Simulation summary

orthorhombic AuNb4 [Fmmm] was studied in r²SCAN, where its ρ_calc equals 10.63 g/cm³, its crystal binding energy relative to isolated atoms equals 5.91 eV atom⁻¹ and its density of states at the Fermi level equals 0.89 per eV per atom. triclinic NiCsO2 [P-1] was studied in r2SCAN+U, where its ρ_calc equals 4.24 g/cm³ and its decomposition energy (negative if stable) equals 31 meV atom⁻¹. cubic CdBi2Se4 [Fd-3m] was studied in r2SCAN+rVV10, where its ρ_calc equals 6.68 g/cm³, its decomposition energy (negative if stable) equals 45 meV atom⁻¹ and its crystal binding energy relative to isolated atoms equals 2.94 eV atom⁻¹. When UAs (Fm-3m) is measured, the cohesive energy is 1046 kJ/mol (heats of formation). When UAs (face-centred cubic, Fm-3m) is measured, the density is 10.77 g/cm³. Within r²SCAN, UAs [R-3m] is found to have a ρ_calc of 10.12 g/cm³, a decomposition energy (negative if stable) of -245 meV atom⁻¹, a crystal binding energy relative to isolated atoms of 5.37 eV atom⁻¹ and a density of states at the Fermi level of 0.57 per eV per atom.